Computed values

crystal	system	functional	remark	result
Ru(0001)-p(2×2)-O (θ = 1/4, hcp sites)	C atom (bonded to O and W; one of 3 alike) of intact adsorbed W(CO)6, θ = 0.99 nm⁻²	r2SCAN+rVV10	at best metastable, as a reacted form is lower	C–O bond length 1.14 angstrom; C–W bond length 2.06 angstrom; height along the surface normal, measured from the adsorbate-free slab's topmost heavy atom 2.6 angstrom
clean Ir(111)	C atom (bonded to O and 2 C) of intact adsorbed acetone, θ = 0.98 nm⁻²	r2SCAN+rVV10	-	C–O bond length 1.24 angstrom; d_min(C–C) 1.48 angstrom; max. C-C bond distance 1.49 angstrom; height along the surface normal, measured from the adsorbate-free slab's topmost heavy atom 3.2 angstrom
monoclinic hafnium oxide	pair made of a carbon-on-oxygen substitution and an yttrium-on-hafnium substitution (CO–YHf), defect charge 0, O site with CN = 3, C1 point symmetry	r2SCAN	-	C–O bond length at the defect 1.480 angstrom; total spin magnetic moment 1 μB